At the MVS level, YFe2Ge2 (I4/mmm) (+2.25% (001) biaxial strain, out-of-plane dimension fixed) shows a D(E) averaged from about 0.2 eV below to about 0.2 eV above EF of 0.758 states/eV per atom, a spin polarisation near the Fermi level of -59.72 % and a max. atomic spin moment ms of 2.633 Bohr magnetons.

According to r²SCAN-L, Sr2Pt4Si3 (I-4m2) (-3% biaxial strain in the (100) plane, other dimensions held) has a D(E) averaged from about 0.2 eV below to about 0.2 eV above EF of 0.576 states/eV per atom.

At the LDA level, B2 cadmium oxide (P = 12 GPa) shows a D(E) averaged from about 0.2 eV below to about 0.2 eV above EF of 0.196 states/eV per atom and an average Fermi velocity of 1.721 10⁵ m/s.

According to SOGGA11, La4CoBiSb (Amm2) has a D(E) averaged from about 0.2 eV below to about 0.2 eV above EF of 0.705 states/eV per atom.